DFT results

With r2SCAN+SOC, we obtain for a (100)-oriented surface of HfTi2Ga2 [P4/mbm, tetragonal] (14.4 Å film) a work function Φ of 4.02 eV.